MACE-MPA-0 (machine-learned potential) predicts that orthorhombic Hf3Ru6In2Ga (No. 71) has a Voigt–Reuss–Hill shear modulus of 95.99 GPa, an E_VRH of 246.7 GPa, a maximum zone-centre vibrational frequency of the computational cell of 216.2 cm^-1, a formation energy referenced to the Fm-3m phases of HfRu2In and HfRu2Ga of 10.13 meV/atom, a Poisson's ratio (Voigt–Reuss–Hill average) of 0.285 and a longitudinal wave velocity of the polycrystalline aggregate of 5.115 km s⁻¹. GGA-PBEsol predicts that scheelite-type BaMoO4 (No. 88) has a Voigt–Reuss–Hill shear modulus of 25.20 GPa, an E_VRH of 66.78 GPa, a second-order elastic constant C11 of 97.55 GPa, a second-order elastic constant C12 of 57.76 GPa and a second-order elastic constant C13 of 45.49 GPa. PET-OMAD-S (machine-learned potential) gives rhombohedral ordered In0.375Ga0.375Al0.25As (No. 160) a Voigt–Reuss–Hill shear modulus of 30.12 GPa, an E_VRH of 77.28 GPa, a second-order elastic constant C11 of 104.9 GPa, a second-order elastic constant C12 of 39.18 GPa, a second-order elastic constant C13 of 32.08 GPa and a second-order elastic constant C33 of 117.5 GPa. PET-MAD-S 1.6 (machine-learned potential) gives triclinic RbCdYBr3Cl3 (No. 1) a Voigt–Reuss–Hill shear modulus of 5.22 GPa, an E_VRH of 13.82 GPa, a maximum zone-centre vibrational frequency of the computational cell of 255.4 cm^-1, a formation energy referenced to the P312 phases of RbCdYBr6 and RbCdYCl6 of -2.617 meV/atom, a Poisson's ratio (Voigt–Reuss–Hill average) of 0.324 and a longitudinal wave velocity of the polycrystalline aggregate of 2.463 km s⁻¹. GGA-PBEsol predicts that monoclinic CuAl2Se3Cl (No. 8) has a Voigt–Reuss–Hill shear modulus of 18.30 GPa, an E_VRH of 46.48 GPa, a Poisson's ratio (Voigt–Reuss–Hill average) of 0.270, a longitudinal wave velocity of the polycrystalline aggregate of 3.844 km s⁻¹ and a polycrystalline transverse sound velocity of 2.157 km s⁻¹. MACE-MPA-0 (machine-learned potential) gives Fe4Pt4AlGa (P2/m) a Voigt–Reuss–Hill shear modulus of 58.13 GPa, an E_VRH of 157.6 GPa, a maximum zone-centre vibrational frequency of the computational cell of 298.2 cm^-1, a formation energy referenced to the C2/m phases of Fe2Pt2Al and Fe2Pt2Ga of -0.572 meV/atom, a Poisson's ratio (Voigt–Reuss–Hill average) of 0.356 and a longitudinal wave velocity of the polycrystalline aggregate of 4.468 km s⁻¹. PET-OMAD-S (machine-learned potential) predicts that tetragonal Zr5MoSi4 (No. 83) has a Voigt–Reuss–Hill shear modulus of 85.16 GPa, an E_VRH of 212.1 GPa, a second-order elastic constant C11 of 254.2 GPa, a second-order elastic constant C12 of 87.92 GPa, a second-order elastic constant C13 of 92.42 GPa and a second-order elastic constant C33 of 199.9 GPa. PET-OMat-S (machine-learned potential) predicts that orthorhombic ordered LaSn1.5Si0.5Sb (No. 69) has a Voigt–Reuss–Hill shear modulus of 25.96 GPa, an E_VRH of 67.56 GPa, a maximum zone-centre vibrational frequency of the computational cell of 148.4 cm^-1, a Poisson's ratio (Voigt–Reuss–Hill average) of 0.301, a longitudinal wave velocity of the polycrystalline aggregate of 3.613 km s⁻¹ and a polycrystalline transverse sound velocity of 1.927 km s⁻¹. MACE-MPA-0 (machine-learned potential) predicts that BeAg2GeO4 (I-4) has a Voigt–Reuss–Hill shear modulus of 29.42 GPa, an E_VRH of 80.73 GPa, a second-order elastic constant C11 of 156.3 GPa, a second-order elastic constant C12 of 92.89 GPa, a second-order elastic constant C13 of 86.18 GPa and a second-order elastic constant C33 of 118.8 GPa. PET-OMat-S (machine-learned potential) predicts that orthorhombic Li2MgIr3Ni3Ga3 (No. 44) has a Voigt–Reuss–Hill shear modulus of 66.33 GPa, an E_VRH of 173.8 GPa, a maximum zone-centre vibrational frequency of the computational cell of 454.3 cm^-1, a formation energy referenced to the F-43m phases of MgIrNiGa and LiIrNiGa of -2.668 meV/atom, a Poisson's ratio (Voigt–Reuss–Hill average) of 0.310 and a longitudinal wave velocity of the polycrystalline aggregate of 4.739 km s⁻¹. MACE-MPA-0 (machine-learned potential) predicts that rhombohedral La2Co3Ni (No. 166) has a Voigt–Reuss–Hill shear modulus of 15.63 GPa, an E_VRH of 44.68 GPa, a second-order elastic constant C11 of 137.2 GPa, a second-order elastic constant C12 of 105.1 GPa, a second-order elastic constant C13 of 86.28 GPa and a second-order elastic constant C33 of 127.5 GPa. PET-OMat-S (machine-learned potential) predicts that AlGaNAs (Pmc21) has a Voigt–Reuss–Hill shear modulus of 59.65 GPa, an E_VRH of 149.7 GPa, a maximum zone-centre vibrational frequency of the computational cell of 514.1 cm^-1, a Poisson's ratio (Voigt–Reuss–Hill average) of 0.254, a Vickers hardness predicted by an empirical model of 9.008 GPa and a longitudinal wave velocity of the polycrystalline aggregate of 6.214 km s⁻¹. GGA-PBEsol gives cubic ScIr2In (No. 225) (remark: doubtful: differences from other cells or methods may come from unequal k-meshes, smearings or other settings) a Voigt–Reuss–Hill shear modulus of 70.72 GPa, an E_VRH of 189.5 GPa, a second-order elastic constant C11 of 241.1 GPa and a second-order elastic constant C12 of 175.4 GPa. MACE-MPA-0 (machine-learned potential) gives triclinic Ta8ZrNb (No. 2) a Voigt–Reuss–Hill shear modulus of 24.12 GPa, an E_VRH of 69.04 GPa, a maximum zone-centre vibrational frequency of the computational cell of 148.9 cm^-1, a formation energy referenced to the I4/m phases of Ta4Nb and Ta4Zr of 10.77 meV/atom, a Poisson's ratio (Voigt–Reuss–Hill average) of 0.431 and a longitudinal wave velocity of the polycrystalline aggregate of 3.706 km s⁻¹. GGA-PBEsol predicts that cotunnite (PbCl2) has a Voigt–Reuss–Hill shear modulus of 10.26 GPa, an E_VRH of 27.41 GPa, a Poisson's ratio (Voigt–Reuss–Hill average) of 0.335, a longitudinal wave velocity of the polycrystalline aggregate of 2.621 km s⁻¹ and a polycrystalline transverse sound velocity of 1.305 km s⁻¹. Measurements on it find a shear modulus of 10.24 GPa (orthorhombic, 298 K, Hill average of single-crystal constants, Brillouin scattering elastic constants), a Poisson's ratio of 0.342 (orthorhombic, single crystal, 298 K, isotropic Hill average from single-crystal elastic constants, Brillouin scattering), a longitudinal speed of sound of 2.698 km/s (orthorhombic, 298 K, isotropic Hill average from single-crystal constants, Brillouin scattering elastic constants) and a transverse speed of sound of 1.323 km/s (orthorhombic, 298 K, isotropic Hill average from single-crystal constants, Brillouin scattering elastic constants). PET-OMat-S (machine-learned potential) predicts that tetragonal CaZn2Ag2 (No. 139) has a Voigt–Reuss–Hill shear modulus of 8.95 GPa, an E_VRH of 25.34 GPa, a second-order elastic constant C11 of 52.59 GPa, a second-order elastic constant C12 of 46.69 GPa, a second-order elastic constant C13 of 56.87 GPa and a second-order elastic constant C33 of 73.99 GPa. GGA-PBEsol predicts that rhombohedral Y3Ag3ZrTe8 (No. 166) has a Voigt–Reuss–Hill shear modulus of 14.89 GPa, an E_VRH of 40.55 GPa, a second-order elastic constant C11 of 82.07 GPa, a second-order elastic constant C12 of 30.85 GPa, a second-order elastic constant C13 of 37.16 GPa and a second-order elastic constant C33 of 65.50 GPa. SevenNet-l3i5 (machine-learned potential) gives rhombohedral Mg2YSbO6 (No. 148) a Voigt–Reuss–Hill shear modulus of 73.41 GPa, an E_VRH of 186.3 GPa, a second-order elastic constant C11 of 261.2 GPa, a second-order elastic constant C12 of 90.44 GPa, a second-order elastic constant C13 of 76.93 GPa and a second-order elastic constant C33 of 208.8 GPa. GGA-PBEsol predicts that triclinic ordered Ag2ZnSiSe1.5S2.5 (No. 1) has a Voigt–Reuss–Hill shear modulus of 20.52 GPa, an E_VRH of 55.83 GPa, a maximum zone-centre vibrational frequency of the computational cell of 497.5 cm^-1, a formation energy referenced to the Pc phases of Ag2ZnSiS4 and Ag2ZnSiSe4 of 0.174 meV/atom, a Poisson's ratio (Voigt–Reuss–Hill average) of 0.360 and a longitudinal wave velocity of the polycrystalline aggregate of 4.366 km s⁻¹. PET-OMat-S (machine-learned potential) gives orthorhombic Nb2IrCo5 (No. 38) a Voigt–Reuss–Hill shear modulus of 112.8 GPa, an E_VRH of 290.1 GPa, a Poisson's ratio (Voigt–Reuss–Hill average) of 0.285, a longitudinal wave velocity of the polycrystalline aggregate of 5.840 km s⁻¹, a polycrystalline transverse sound velocity of 3.201 km s⁻¹ and a θD from the mean sound velocity of 455.7 K. PET-MAD-S 1.6 (machine-learned potential) gives hexagonal CuMgAs (No. 186) a Voigt–Reuss–Hill shear modulus of 30.80 GPa, an E_VRH of 79.21 GPa, a second-order elastic constant C11 of 156.7 GPa, a second-order elastic constant C12 of 35.40 GPa, a second-order elastic constant C13 of 24.94 GPa and a second-order elastic constant C33 of 91.91 GPa. PET-OMat-S (machine-learned potential) gives HgSnAsSb (R3m) a Voigt–Reuss–Hill shear modulus of 12.89 GPa, an E_VRH of 34.56 GPa, a second-order elastic constant C11 of 70.66 GPa, a second-order elastic constant C12 of 34.25 GPa, a second-order elastic constant C13 of 17.37 GPa and a second-order elastic constant C33 of 54.09 GPa. MACE-MPA-0 (machine-learned potential) gives rhombohedral YInCO (No. 166) a Voigt–Reuss–Hill shear modulus of 54.22 GPa, an E_VRH of 142.0 GPa, a second-order elastic constant C11 of 213.8 GPa, a second-order elastic constant C12 of 77.49 GPa, a second-order elastic constant C13 of 81.53 GPa and a second-order elastic constant C33 of 209.0 GPa. GGA-PBEsol gives tetragonal BeOsPb (No. 107) a Voigt–Reuss–Hill shear modulus of 85.05 GPa, an E_VRH of 210.7 GPa, a second-order elastic constant C11 of 295.5 GPa, a second-order elastic constant C12 of 103.5 GPa, a second-order elastic constant C13 of 52.92 GPa and a second-order elastic constant C33 of 222.9 GPa. PET-OMat-S (machine-learned potential) predicts that NbRhCo4 (F-43m) has a Voigt–Reuss–Hill shear modulus of 85.24 GPa, an E_VRH of 223.4 GPa, a second-order elastic constant C11 of 307.9 GPa, a second-order elastic constant C12 of 140.8 GPa, a second-order elastic constant C44 of 86.37 GPa and a maximum zone-centre vibrational frequency of the computational cell of 357.2 cm^-1. r2SCAN meta-GGA gives monoclinic ordered CaAuAs0.5P0.5 (No. 12) a Voigt–Reuss–Hill shear modulus of 36.65 GPa, an E_VRH of 94.19 GPa, a maximum zone-centre vibrational frequency of the computational cell of 301.4 cm^-1, a Poisson's ratio (Voigt–Reuss–Hill average) of 0.285, a longitudinal wave velocity of the polycrystalline aggregate of 4.050 km s⁻¹ and a polycrystalline transverse sound velocity of 2.221 km s⁻¹. PET-OMat-S (machine-learned potential) gives hexagonal La2CdCuSi2 (No. 187) a Voigt–Reuss–Hill shear modulus of 42.03 GPa, an E_VRH of 105.5 GPa, a second-order elastic constant C11 of 145.2 GPa, a second-order elastic constant C12 of 47.14 GPa, a second-order elastic constant C13 of 50.72 GPa and a second-order elastic constant C33 of 81.80 GPa. PET-OMAD-S (machine-learned potential) gives InAl3N2As2 (P3m1) a Voigt–Reuss–Hill shear modulus of 34.17 GPa, an E_VRH of 91.62 GPa, a second-order elastic constant C11 of 127.5 GPa, a second-order elastic constant C12 of 79.59 GPa, a second-order elastic constant C13 of 66.21 GPa and a second-order elastic constant C33 of 191.5 GPa. MACE-MPA-0 (machine-learned potential) gives tetragonal ordered PdNiGe0.5Si0.5 (No. 99) a Voigt–Reuss–Hill shear modulus of 37.70 GPa, an E_VRH of 104.5 GPa, a second-order elastic constant C11 of 165.7 GPa, a second-order elastic constant C12 of 152.3 GPa, a second-order elastic constant C13 of 121.0 GPa and a second-order elastic constant C33 of 268.0 GPa. MACE-MPA-0 (machine-learned potential) gives hexagonal Ta2V3C2N3 (No. 187) a Voigt–Reuss–Hill shear modulus of 94.44 GPa, an E_VRH of 253.6 GPa, a second-order elastic constant C11 of 446.6 GPa, a second-order elastic constant C12 of 196.6 GPa, a second-order elastic constant C13 of 155.8 GPa and a second-order elastic constant C33 of 512.5 GPa. GGA-PBEsol predicts that RbGaAsH (P3m1) has a Voigt–Reuss–Hill shear modulus of 22.10 GPa, an E_VRH of 54.55 GPa, a second-order elastic constant C11 of 86.66 GPa, a second-order elastic constant C12 of 24.12 GPa and a second-order elastic constant C13 of 17.84 GPa. PET-OMAD-S (machine-learned potential) gives tetragonal Rb2AuH5 (No. 107) a Voigt–Reuss–Hill shear modulus of 5.84 GPa, an E_VRH of 15.09 GPa, a second-order elastic constant C11 of 19.67 GPa, a second-order elastic constant C12 of 7.88 GPa, a second-order elastic constant C13 of 8.60 GPa and a second-order elastic constant C33 of 19.93 GPa.